Calculated properties

Formula	Symmetry	Method	r2SCAN-calculated ε_inf	experimental value
magnesium cadmium selenide MgCd₂Se₃	Imm2	DFT-r2SCAN	5.54	-
barium bismuth niobium oxide BaBi₂Nb₂O₉	I4/mmm	DFT-r2SCAN	5.98	-
In2TeSe	P-6m2	DFT-r2SCAN	8.44	-
hexagonal GaTe	-	DFT-r2SCAN	8.32	GaTe (C2/m): electronic permittivity = 6.2
Li₃SbO₄	P2/c	DFT-r2SCAN	3.28	-
scheelite-type WBaO₄	-	DFT-r2SCAN	3.27	-
tantalum niobium oxide TaNbO₅	Pnma	DFT-r2SCAN	4.04	-
SrSn2O5	Pbam	DFT-r2SCAN	3.72	-
CsAsTe₂	P2₁/c	DFT-r2SCAN	9.06	-
radium titanium oxide RaTiO₃	Amm2	DFT-r2SCAN	4.91	-
ordered Mg₀.₂₅Cd₀.₇₅Te	P-43m	DFT-r2SCAN	6.69	-
ordered Mg₀.₇₅Hg₀.₂₅Te	I-42m	DFT-r2SCAN	6.15	-
calcium lead oxide Ca₂PbO₄	Pbam	DFT-r2SCAN	4.26	-
CuGeAsS	Pmn21	DFT-r2SCAN	14.09	-
KNO₂	P2₁/c	DFT-r2SCAN	2.08	-
VZn₂IO₇	Pc	DFT-r2SCAN	4.28	-
GaCdPS	R3m	DFT-r2SCAN	7.48	-
CuPt-ordered Ga₀.₅Al₀.₅As	R3m	DFT-r2SCAN	9.79	-
copper mercury gallium sulfide CuHg₂GaS₄	I-4	DFT-r2SCAN	10.41	-
ordered ZnTe₀.₂₅Se₀.₇₅	P-43m	DFT-r2SCAN	6.81	-
cerium hafnium oxide CeHf₃O₈	P1	DFT-r2SCAN	5.36	-
Ag2HgGeSeS3	Cm	DFT-r2SCAN	8.32	-
HgAg₂SiTeS₃	Cm	DFT-r2SCAN	7.83	-
TiGe₂O₆	C2/c	DFT-r2SCAN	3.71	-
cristobalite-type BAsO₄	-	DFT-r2SCAN	2.86	-
alpha-ZnP2	P43212	DFT-r2SCAN	9.01	-
4H-CdTe	P6₃mc	DFT-r2SCAN	7.41	CdTe (sphalerite, F-43m): electronic permittivity = 7.21
zinc indium sulfide Zn₅In₂S₈	I-4m2	DFT-r2SCAN	5.56	-
Li2Sn2Se3	C2/c	DFT-r2SCAN	8.76	-
magnesium zinc telluride MgZn₂Te₃	Cc	DFT-r2SCAN	6.72	-
beta-K2SO4-type Ba₂SiO₄	-	DFT-r2SCAN	3.37	-
ordered Ta₀.₅Nb₀.₅O₂	C2/m	DFT-r2SCAN	7.88	-